Computed values

LAK with a full core hole on r2SCAN geometries predicts that the mean spectrum of 8 random O atoms in amorphous In-Ga-Zn-O (In:Ga:Zn = 3:2:1) (non-defective cell, melt-quench realization 4, spectrum broadened by 1 eV, photon energies calibrated using the experimental ZnO peak) (remark: such values missed their lab check; a learned potential made the glass) has an onset of the O K-edge absorption (where the cross-section reaches 0.25 Mb) of 531.97 eV, a centroid of the O K-edge absorption (over 528 to 548 eV) of 538.50 eV and a peak energy of the O K-edge absorption (the only peak) of 534.2 eV. r2SCAN+rVV10 gives the etch step CH3F(g) → CH3 (on 1 O) + F (on 3 Y) (CH3F breaking its C-F bond) on bare bixbyite Y2O3(111) (1.94 nm² cell) (remark: charges from the smooth valence density) a Bader charge of the reacting Y atom at the transition state of 2.22 e, a Bader charge of the reacting O atom at the transition state of -1.30 e, a Bader charge of the reacting C atom at the transition state of 0.00 e and a Bader charge of the reacting F atom at the transition state of -0.75 e. rev-vdW-DF2 on r2SCAN+rVV10 geometries gives the reaction S-S + HCl → S-Cl + H-S of one molecule with one S-S bond in amorphous GeS2 (lowest found in a search over such bonds) (remark: barely checked against measurements; a learned potential made the glass; probably about 0.2 eV too low, to judge by coupled cluster on molecules; the molecule may have easier ways to react; a higher saddle may lie on the way) a transition-state energy (relative to the free gas and the empty glass) of 0.93 eV. rev-vdW-DF2//r2SCAN+rVV10 gives the reaction F(g) → F(surface) on Nb(110) slab, initially bare, with F surface coverage of 6.5 atoms per square nanometre (0.92 nm^2 surface supercell) (remark: r2SCAN+rVV10 missed its lab check) a mean reaction energy (from zero up to this coverage) of -5.96 eV.